Calculated properties

| crystal | symmetry | method | formation energy from the elements [eV per atom] |
|---|---|---|---|
| IrBiAs | P2$_{1}$/c | r²SCAN | -0.33 |